First-principles data

amorphous SiO2 with 1.4 free OH per nm², one impact of a neutral 50 eV Ar atom, incident along the normal, aimed at a point 0.1 Å from the highest Si atom, on a line that passes 1.28 Å from O at the top and 1.96 Å from H 0.1 Å above the top, slab at 0 K by r²SCAN molecular dynamics (remark: not checked against measurements; the slab is thin for this impact; one trajectory, not a mean; a learned potential made the glass) → kinetic energy of the reflected Ar 3.46 eV, share of its energy that the reflected Ar keeps 6.9 %, exit angle of the reflected Ar (from the normal) 41 degrees, scattering angle of the reflected Ar (from its incident direction) 139 degrees
bare Si(111), with adatoms and rest atoms (2×2), one impact of a neutral 25 eV Ar atom, θi = 0°, b = 1.28 Å from Si at −1.3 Å and 1.35 Å from Si at −1.8 Å relative to the top, T_slab = 0 K by r²SCAN molecular dynamics (remark: not checked against measurements; one trajectory, not a mean) → kinetic energy of the reflected Ar 3.31 eV, share of its energy that the reflected Ar keeps 13.2 %, exit angle of the reflected Ar (from the normal) 20 degrees, scattering angle of the reflected Ar (from its incident direction) 160 degrees